Computed values

ordered CaCl₀.₄Br₁.₆ in P4/n, no. 85, cell parameters taken from Sr₅Cl₂Br₈ by DFT-PBEsol => computed direct gap E_g,dir 4.134 eV
Cr3 F6 Na1 O2 in P2₁/c, no. 14 by PBE+U => atomic volume 11.7 Å³ per atom
Sn4S2SeTe in C2/m, -0.5% biaxial strain in the (100) plane by DFT-r2SCAN => strain energy E_s 0.348 meV atom⁻¹, average in-plane stress (tensile positive) -0.380 GPa
ordered Hf₀.₆Zr₀.₄N in R3̄m, no. 166, uniaxially strained by -2% along [11̄00] by DFT-r2SCAN => unit-cell edge length c 39.75 Å, density 11.25 g/cm3, mean nearest-neighbor separation 2.230 Å, smallest first-neighbour distance of zirconium 2.299 Å, maximum distance from Zr to its first-shell neighbors 2.324 Å, mean transverse strain ε_trans 0.574 %
zinc-blende ZnS by DFT-r2SCAN => computed energy gap 2.72 eV [experimental value: band gap 3.7 eV (sphalerite, 0 K)]
Ni-Ag compound NiAg in R3̄m, no. 166 by DFT-PBE => net magnetization 0.14 μB per atom
C, 2D slab by DFT (LDA) => workfunction 4.49 eV
Co6 Ge3 Si3 Zr1 in P6̄m2, no. 187, under 6 GPa pressure by DFT-r2SCAN => atomic volume 12.0 Å³ per atom
ordered Sn₀.₇₅Si₀.₂₅ in P4̄m2, no. 115, uniaxially strained by -0.8% along [110] by PBEsol+D3(BJ) => computed energy gap 0.00 eV
hcp Cu, (101̄0) in-plane biaxial strain of +1.5% by SevenNet-l3i5 (machine-learned potential) => strain energy E_s 3.101 meV atom⁻¹, average in-plane stress (tensile positive) 2.762 GPa
iron nickel carbide Fe₃Ni₃C₂ in C2, no. 5, uniaxially strained by -4.5% along [001] by DFT-PBE => net magnetization 0.76 μB per atom
As1 Nb1 O6 Pb1 in P312, no. 149 by DFT-PBE => atomic volume 14.2 Å³ per atom